DFT results

Calculations on BiY₂Te (R3̄m, no. 166) with r2SCAN yield a bulk modulus B of 61 GPa. With r2SCAN, we obtain for ThReCo (Imma) a bulk modulus B of 148 GPa. Calculations on VNb₄C₅ (I4/m, no. 87) with r2SCAN yield a bulk modulus B of 294 GPa. Calculations on GaAlSe3 (Cm) with r²SCAN+rVV10 yield a bulk modulus B of 37 GPa. With r2SCAN, we obtain for CsTe₂O₆ (R3̄m, no. 166) a bulk modulus B of 118 GPa. With r2SCAN, we obtain for PdNiO₂ (R3̄m, no. 166) a bulk modulus B of 198 GPa. With r2SCAN, we obtain for Y₄Ba₃O₉ (P6₃22, no. 182) a bulk modulus B of 109 GPa. With r²SCAN+rVV10, we obtain for K2AgGaAs2 (Ibam) a bulk modulus B of 33 GPa. Calculations on BiSr₄O₇ (P2₁, no. 4) with r2SCAN yield a bulk modulus B of 87 GPa. Calculations on Nb₃LiSbBr₃Cl₄ (P3m1, no. 156) with r²SCAN+rVV10 yield a bulk modulus B of 25 GPa. Calculations on CrBe₂CuO₄ (P3̄m1, no. 164) with r²SCAN+U yield a bulk modulus B of 191 GPa. Calculations on Pt₄TiSc₃ (Im3̄m, no. 229) with PBEsol yield a bulk modulus B of 163 GPa.